Calculated properties

According to PBE0-D3(BJ) on r²SCAN+rVV10 geometries, the reaction C=C + HBr → C(Br)-CH of one molecule with one C=C bond in hydrogenated amorphous carbon (a-C:H) with 36% H (modelled as C96H54) (lowest found in a search over such bonds) (remark: barely checked against measurements; the glass is a bond-switching model; probably about 0.2 eV too low, to judge by coupled cluster on molecules) has an energy of the transition state with respect to the separated reactants (free molecule and glass) of 0.42 eV.

At the r²SCAN+rVV10 level, the reaction S-S + CH3OH → S-OCH3 + H-S of one molecule with one S-S bond in amorphous GeS2 (lowest found in a search over such bonds) (remark: barely checked against measurements; a learned potential made the glass; probably about 0.2 eV too low, to judge by coupled cluster on molecules; a higher saddle may lie on the way) shows an energy of the transition state with respect to the separated reactants (free molecule and glass) of 2.11 eV.

At the HSE06-D3(BJ)//r²SCAN+rVV10 level, the etch step (*Ge)2GeCl2 + Cl(g) → (*Ge)GeCl3 + *Ge• (Cl• breaking the Ge-Ge back bond; once the site has reacted with 1 HCl) on Ge(111) covered by 1 ML H (one per top Ge atom) (1.25 nm² surface cell) (remark: this method missed its lab check on barriers; a barrierless path may exist; its electronic state is in doubt; semilocal DFT tends to lower or remove radicals' barriers; without the halogen atom's spin-orbit coupling) shows a transition-state energy relative to the separated reactants of -1.43 eV.

At the HSE06-D3(BJ)//r²SCAN+rVV10 with a ωB97M-V cluster correction level, the etch step (*N)2(*NH)SiCl + HCl(g) + H2O(g) → (*N)(*NH)SiCl2 + *NH + H2O(g) (HCl breaking the Si-N back bond (to *N), with H2O as the proton's relay) on β-phase Si3N4 (0001) surface functionalized with NH2 at 6.0 groups/nm² and NH at 6.0 groups/nm² (1.50 nm² surface cell) (remark: r2SCAN+rVV10 missed its lab check on barriers; a higher saddle may lie on the way) shows a transition-state energy relative to the separated reactants of 1.56 eV and a reverse barrier height (from an intermediate state) of 0.39 eV.

At the r²SCAN+rVV10 level, the reaction Y-O + NH3 → Y-NH2 + H-O of one molecule with one Y-O bond in non-crystalline Y2O3 (one representative bond of length 2.16 Å between the attacked Y (bound to 6 O) and the departing O (bound to 4 Y, at 87°, 100° and 105° to the bond)) (remark: barely checked against measurements; a learned potential made the glass; other bonds change too; probably about 0.2 eV too low, to judge by coupled cluster on molecules; the search is unsure in glasses with a metal; the attacked bond doesn't fully break; includes a lasting rearrangement of the glass) shows an energy of the transition state with respect to the separated reactants (free molecule and glass) of 1.55 eV.

According to rev-vdW-DF2 on r²SCAN+rVV10 geometries, the reaction Na-O + NH3 → Na-NH2 + H-O of one molecule with one Na-O bond in non-crystalline Na2Si2O5 (single 2.2 Å Na–O bond, a low-TS, low-product choice, attacked Na linked to 3 O, leaving O linked to 1 Si and 2 Na at angles of 87° and 145° to the bond) (remark: barely checked against measurements; a learned potential made the glass; other bonds change too; probably about 0.2 eV too low, to judge by coupled cluster on molecules; the search is unsure in glasses with a metal; includes a lasting rearrangement of the glass) has an energy of the transition state with respect to the separated reactants (free molecule and glass) of 0.57 eV.

According to rev-vdW-DF2 on r²SCAN+rVV10 geometries, the reaction Si-O + CH3OH → Si-OCH3 + H-O of one molecule with one Si-O bond in BPSG with an atomic ratio B:P:Si = 3:2:14 (modeled as Si28B6P4O75) (at one Si–O–P site with a 137° angle, chosen for a low-energy product, scissile bond 1.64 Å, 4 O on the attacked Si, 1 P and 1 Si on the leaving O) (remark: barely checked against measurements; the glass is a bond-switching model; probably about 0.2 eV too low, to judge by coupled cluster on molecules) has an energy of the transition state with respect to the separated reactants (free molecule and glass) of 0.76 eV and an Ea (from the molecule's lowest state next to the bond) of 1.30 eV.

According to r²SCAN on r²SCAN+rVV10 geometries, the reaction Se-Se + H2O → Se-OH + H-Se of one molecule with one Se-Se bond in amorphous As2Se3 (at one 2.46 Å bond picked for a low transition state, with the attacked Se bonded to 1 As and 1 Se, and the leaving Se to 1 As and 1 Se at an angle of 80° to the bond) (remark: barely checked against measurements; a learned potential made the glass; probably about 0.2 eV too low, to judge by coupled cluster on molecules) has an energy of the transition state with respect to the separated reactants (free molecule and glass) of 1.34 eV and an Ea (from the molecule's lowest state next to the bond) of 1.37 eV.